Formula & Symmetry & Case & Theory & Remark & Result \\
\hline
4H-SiC & - & niobium replacing silicon, quasicubic silicon position in the 4H lattice, net charge -1, spin magnetic moment 2 μ$_{B}$ & PBEsol (partly with r²SCAN force constants) + T-matrix & not checked against measurements; the defect's scattering is probably a little low; a charged defect's resonance can depend on the cell's size; leaves out scattering by the defect's spin or reorientation; rough, as its electronic state depends on the k-points; sensitive to a small gap between the defect's levels & lowest phonon scattering resonance frequency (sharp or broad) from phase-shift analysis 3.7 THz \\
one P atom on free-standing monolayer 1H-MoS2 with O in place of one S of the upper face & - & - & HSE06-D3(BJ) on r²SCAN+rVV10 geometries & barely checked against measurements; a lower state that displaces an atom of the sheet isn't counted & E(host) + E(free atom) − E(host + atom) at the lowest-energy site 1.38 eV; energy of the most stable site referenced to the pristine-sheet adatom -0.51 eV \\
cubic MgZn$_{3}$Se$_{4}$ & P$\bar{4}$3m & chromium replacing magnesium, alloy with an ordered atomic arrangement & r²SCAN with HSE06 band edges & less sure for a partly filled d or f shell; the host's gap may be too narrow; this method missed its lab check & (0/+1) donor level above the valence band 0.96 eV; (0/+1) donor level below the conduction band 1.68 eV; (−1/0) acceptor level above the valence band 2.23 eV; (−1/0) acceptor level below the conduction band 0.41 eV \\
alpha-Al$_{2}$O$_{3}$ & - & defect pair of calcium replacing aluminum and lanthanum replacing aluminum, charge 0, spin 1/2, about C1 symmetry, nucleus: Al with 6 O at 1.80 to 1.99 Å, 1.96 Å from the atom with the most spin & HSE & - & ²⁷Al quadrupolar coupling constant 3.94 MHz; electric field gradient asymmetry parameter 0.71; spin-up minus spin-down electron count in the atom's Voronoi cell -0.008 electrons; s-orbital spin population in the atom's PAW sphere -0.002 electrons; PAW-sphere p spin population of the atom -0.004 electrons; d-orbital spin population in the atom's PAW sphere -0.002 electrons \\
Mg-doped InAlP$_{2}$ (P-4m2, 1.4×10²¹ cm⁻³, 12.5% of In sites substituted) & - & ordered alloy supercell, periodic charge-neutral doping, pristine r2SCAN lattice constants, SOC not included & r²SCAN & the same calculation in HSE06 missed its lab check & rigid-band optical mass of the undoped host at the same hole density 0.694 m_0; ħω_p (unscreened, undoped host in the RBA, equal hole density) 1.64 eV \\
amorphous oxide with a metal composition of In:Ga:Zn = 4:1:1 & - & Ga atom (bonded to 4 O at 1.82 to 1.88 Å), sample 7, generated by quenching, no defect introduced & r²SCAN & such values missed their lab check; a learned potential made the glass & ⁷¹Ga quadrupole coupling constant (C_Q) 11.4 MHz; quadrupolar asymmetry parameter η$_{Q}$ 0.31 \\
bixbyite In$_{2}$O$_{3}$ & - & defect pair of gallium replacing indium and nitrogen replacing oxygen, charge +2, spin 1/2, on the In site with 6 O at a mean 2.19 Å, about C1 symmetry, nucleus: N with 1 O at 1.36 Å, 1 Ga at 1.92 Å and 1 In at 2.54 Å, part of the defect and with the most spin & r²SCAN on HSE06 geometries & - & ¹⁴N nuclear quadrupole coupling constant -5.06 MHz; spin-up minus spin-down electron count in the atom's Voronoi cell 0.702 electrons \\
one CH$_{4}$ molecule on suspended single-layer hexagonal BN containing an 16-atom vacancy of four rings fused as in pyrene, with 10 edge atoms each passivated by a single H & - & relaxed defect with distinct sides, one designated upper & rev-vdW-DF2 on r²SCAN+rVV10 geometries & r2SCAN+rVV10 missed its lab check on the few such cases measured; the top lies outside the opening, and another way may avoid it; partly strain, at r2SCAN+rVV10's lattice constant; only a gas that has settled in a well meets a barrier & relative energy of the membrane-crossing TS (free gas + sheet = 0) -0.116 eV \\
additional nickel atom in the amorphous InGaZnO$_{4}$ matrix & - & in charge state +3, mean value across supercells & PBEsol on r²SCAN geometries & not checked against measurements; a learned potential made the glass; charge or spin leaves the guest in some cells; an electronic state is unsure & diffusion barrier for 10 Å of travel starting at the global-minimum site 3.07 eV \\
β-Si$_{3}$N$_{4}$(0001) surface with 6.0 NH$_{2}$/nm² and 6.0 NH/nm² & - & reaction N-SiH2(NHtBu)* + NH2 → N-SiH2(NH2)* + NHtBu (ligand's substitution by a radical; following N-H* + SiH2(NHtBu)2 → N-SiH2(NHtBu)* + tBuNH2; the grafted Si is bonded to one NH of the surface), lateral cell area of 1.50 nm² & HSE06-D3(BJ)//r²SCAN+rVV10 with a CCSD(T) cluster correction & not checked against measurements & overall reaction energy, from separated reactants to separated products -0.17 eV; E$_{rxn}$ with the gaseous product still adsorbed, relative to the separated reactants -0.55 eV; energy of desorption of the gaseous product 0.37 eV \\
TaCl$_{5}$(ads) on TaSi$_{2}$(10$\bar{1}$2) with Si termination and a precoverage of 11.8 Si/nm² & - & lateral cell area: 1.53 nm² & rev-vdW-DF2 & this method missed its lab check on clean surfaces; a ligand has nearly left the adsorbed molecule & adsorbate binding energy (negative = attractive) -1.25 eV \\
a (100) superlattice of rutile TiO2 and SnO2 & - & 7 and 1 cation planes in turn, stress-free, space group P2/m, the ideal rutile cell's axes & DFT-LDA & not checked against measurements; the rutile cell can't hold a distortion that may lower it; functionals disagree on whether it's polar; undoped rutile TiO2 comes out much too soft & ionic polarisation using formal charges 0.0 μC/cm2 \\
O vacancy with added H near the amorphous HfO$_{2}$/amorphous SiO$_{2}$ interface & - & 5.5 Å into the a-SiO$_{2}$ from interface 1 & HSE & one site in one model; a metastable level; this method missed its lab check & ε(+1/0) − E$_{VBM}$, a-HfO$_{2}$ 4.42 eV \\
gaseous Nb(tBu)F4⁻ & - & doublet, anion of: (tert-butyl)tetrafluoroniobium & ωB97X-D3(BJ) & - & maximum bond angle θ(F-Nb-F) 177 degrees \\
amorphous indium gallium oxide with an atomic In:Ga ratio of 1:5 & - & O atom (bonded to 2 In and 1 Ga; 3.28 Å from the defect) at an O vacancy (charge 0; the missing O was bonded to 1 In and 2 Ga; nearest metals Ga at 1.3 Å, Ga at 1.8 Å, In at 2.4 Å, Ga at 3.3 Å and Ga at 3.6 Å) & r²SCAN & not checked against measurements; a learned potential made the glass; with the core hole its sign may differ & initial-state oxygen 1s core-electron binding energy minus its mean value in the film without defects -0.55 eV; change in the atom's initial-state O 1s binding energy on introducing the defect -0.25 eV \\
reaction of the SiCN model cluster Si(CH$_{3}$)(NH$_{2}$)$_{2}$-NHSiH$_{3}$ with OH⁻ and N(CH$_{3}$)$_{4}$⁺ in water that breaks the Si–N bond & - & explicit solvation by 3 extra waters, 1 molar etchant in preassociated form, associative channel & LC-ωPBE-D3(BJ)/SMD//B3LYP-D4 & this method missed its lab check & G(reactant complex) − G(separated reactants) at 25 °C 24.0 kJ/mol; relative Gibbs energy of TS1 (Si-O formation, 25 °C, separated reactants taken as zero) 74.1 kJ/mol; relative Gibbs energy of the intermediate adduct (25 °C, separated reactants taken as zero) 50.7 kJ/mol; Gibbs free energy ΔG at 25 °C of the second transition state, in which the Si–N bond breaks and H is transferred, referenced to infinitely separated reactants 69.9 kJ/mol; relative free energy of the product complex (PC) at 25 °C, with the sum of the isolated reactants set to zero -14.0 kJ/mol \\